MS2 predicts that the (001) surface of scheelite-type calcium molybdenum oxide [I4₁/a, no. 88] (8.7 Å film) (remark: doubtful: it includes the strain energy of another functional's geometry) has a surface energy of 0.51 J/m².
DFT-PBE predicts that the (112̄0) surface of B₂NP [R3m, no. 160] (5.8 Å film) has a calculated smallest valence-to-conduction band gap at the same k-point of 1.184 eV.
DFT (LDA) gives the (110) surface of rock-salt InSe [Fm-3m] (6.3 Å film) (remark: doubtful: it includes the strain energy of another functional's geometry) a surface energy of 0.49 J/m².
HSE06@PBE predicts that the (11-20) surface of MgIn2HfO6 [P-3m1] (5.2 Å film) has a conduction band minimum below the vacuum level of 3.47 eV.
DFT-PBE gives the (010) surface of Cd₃SSeTe [Imm2, no. 44] (4.4 Å film) a surface energy of 0.20 J/m².
DFT-r2SCAN gives the (11-20) surface of PtSeTe [P3m1] (7.8 Å film) a WF of 5.12 eV.
r2SCAN+D4 gives the (110) surface of gallium(III) antimonide-I (8.8 Å film) a conduction band minimum below the vacuum level of 3.96 eV. In experiments on it, the electron affinity is 4.06 eV (single crystal, (110) face, photoelectric threshold minus gap).
DFT-PBE predicts that the (112̄0) surface of Si₂GeSn [P3m1, no. 156] (8.2 Å film, hydrogen-capped) has a nucleus-to-nucleus film thickness excluding hydrogen atoms of 6.371 Å and a smallest separation between two non-hydrogen atoms of 2.420 Å.
WC gives the (010) surface of Ti₂N₂O [Cmc2₁, no. 36] (9.0 Å film) a calculated bandgap of 2.16 eV.
optB86b-vdW gives W₃MoTe₄Se₄ [Pm, no. 6] (remark: doubtful: it includes the strain energy of another functional's geometry) a mixing energy relative to W₃MoTe₈ and W₃MoSe₈ in the Pm structure of -8.464 meV atom⁻¹.
DFT (LDA) predicts that oxygen incorporated on the nitrogen sublattice (site 3 of 3) in Ti₆CN₅ [C2/m, no. 12] (10% O) has an electronic density of states near the Fermi level (within about 0.4 eV) of 0.389 states/eV per atom.
HSE06@PBE gives the (112̄0) surface of Al₂PAs [R3m, no. 160] (7.9 Å film) a calculated bandgap of 1.96 eV.